Calculated properties

formula & space group & case & functional & result \\
\hline
Ir1 Zn6 & #65 & - & r²SCAN & reflectance (450 nm) 46 %; reflectance (550 nm) 45 %; reflectance (633 nm) 47 %; reflectance (650 nm) 49 % \\
Cl6 Ir1 K1 Li1 & #163 & - & r2SCAN+rVV10 & nearest neighbours (Ir–Cl) 2.33 Å; nearest neighbours (Li–Cl) 2.51 Å; nearest neighbours (K–Cl) 3.07 Å \\
Cl6 Ni1 Pb2 & #14 & - & r2SCAN+U+rVV10 & electrons per atom (filled shells, Pb 6s) 2.0; band centre from the valence band top (filled shells, Pb 6s) -5.80 eV; electrons per atom (filled shells, Pb 6p) 1.2; electrons per atom (filled shells, Ni 3d) 8.3; band centre from the valence band top (filled shells, Ni 3d) -2.97 eV; electrons per atom (filled shells, Cl 3p) 5.5 \\
Ni(NO3)2·2H2O & P21/c & - & r2SCAN+U+rVV10 & quadrupole coupling size (N) 0.502 MHz; highest NQR line (N) 0.460 MHz \\
La1 Ni9 Sc2 & #166 & - & r²SCAN & states at the Fermi level 0.83 per eV per atom \\
Ce1 I1 Ir1 & #164 & - & r2SCAN+rVV10 & net magnetic moment 0.00 μB per atom \\
Cr1 F5 Mn1 & #15 & - & r2SCAN+U & bulk over shear modulus 2.39; longitudinal sound speed 6.06 km/s; transverse sound speed 3.14 km/s; mean sound speed 3.52 km/s; Debye temperature 446 K; minimum lattice thermal conductivity 1.2 W/(m K) \\
Cu4 O8 Sr2 Y1 & #65 & - & r²SCAN & field gradient Vzz (Sr) 4.85 ×10²¹ V/m²; field gradient's asymmetry (Sr) 0.60; quadrupole coupling size (Sr) 35.8 MHz; highest NQR line (Sr) 5.79 MHz; field gradient Vzz (Y) -3.14 ×10²¹ V/m²; field gradient's asymmetry (Y) 0.35 \\
Al1 Au2 Ge1 La1 & #129 & - & r²SCAN & plasma frequency 4.78 eV; rms Fermi velocity 7.38 ×10⁵ m/s; resistivity times mean free path 17.2 ×10⁻¹⁶ Ω m²; lowest plasma frequency 4.40 eV; highest plasma frequency 4.96 eV; resistivity times mean free path along best axis 15.7 ×10⁻¹⁶ Ω m² \\
Ag1 Hf2 Ta1 & #123 & - & r²SCAN & interband ε2 (3 eV) 9.6; interband ε2 (5 eV) 7.5 \\
Ni1 Pt1 Sn1 & #11 & 119Sn Mössbauer resonance & r²SCAN & isomer shift against CaSnO3 or SnO2 (Sn) 1.46 mm/s; quadrupole splitting (Sn) 0.55 mm/s; field gradient Vzz (Sn) -6.53 ×10²¹ V/m²; field gradient's asymmetry (Sn) 0.39 \\
copper gallium sulfide & #31 & - & r²SCAN & elastic constant (C44) 49.5 GPa; elastic constant (C55) 47.0 GPa; elastic constant (C66) 21.9 GPa \\
Ni1 Zn4 Zr1 & #51 & - & r²SCAN & states at the Fermi level per eV per atom of its element (Zr 4d) 1.19; states at the Fermi level per eV per atom of its element (Ni 3d) 0.55; states at the Fermi level per eV per atom of its element (Zn 3d) 0.011 \\
CePdSn & Pnma & - & HSE06 & theoretical band gap 0.00 eV \\
Bi1 Hg3 Li4 & #139 & - & r²SCAN & colour CIELAB (L*) 89; colour CIELAB (a*) -1; colour CIELAB (b*) 1; colour CIELAB (C*) 1 \\
Br6 Ti1 Tl3 & #14 & - & r2SCAN+U+rVV10 & energy above hull 5 meV/atom; density 5.88 g/cm³; formation energy with spin-orbit coupling -1.086 eV/atom \\
Rb2NiAuO4 & Cm & - & r2SCAN+U & net magnetic moment 0.00 μB per atom \\
Ge2 La4 Te1 & #122 & - & r²SCAN & elastic constant (C11) 91.5 GPa; elastic constant (C12) 19.0 GPa; elastic constant (C13) 27.7 GPa; elastic constant (C33) 94.5 GPa; elastic constant (C44) 24.4 GPa; elastic constant (C66) 21.3 GPa \\
Ce1 Rb1 S4 Si1 & #4 & - & r2SCAN+rVV10 & mean Bader charge (Rb) 0.85 e; mean Bader charge (Ce) 1.92 e; mean Bader charge (Si) 2.70 e; mean Bader charge (S) -1.37 e \\
F6 Fr2 In1 Tl1 & #225 & - & r2SCAN + SOC & r2SCAN gap with the coupling 4.56 eV \\
ω-hafnium & - & - & r²SCAN & formation energy 0.03 eV per atom \\
Ge1 Se1 Y1 & #129 & - & r²SCAN & reflectance (450 nm) 26 %; reflectance (550 nm) 49 %; reflectance (633 nm) 57 %; reflectance (650 nm) 58 % \\
Cs1 Hg1 Na3 & #11 & - & r²SCAN & interband ε2 (0.5 eV) 35; interband ε2 (0.75 eV) 38; interband ε2 (1 eV) 24; interband ε2 (1.25 eV) 17; interband ε2 (1.5 eV) 12; interband ε2 (2 eV) 5.0 \\
Np1 O6 Rb5 & #12 & - & r²SCAN & electron density of states mass 37 m_e; effective density of conduction states at 300 K 5.8e+21 per cm³; distance to the next conduction band 0.90 eV; hole mass 4.4 m_e; hole density of states mass 8.7 m_e; effective density of valence states at 300 K 6.4e+20 per cm³ \\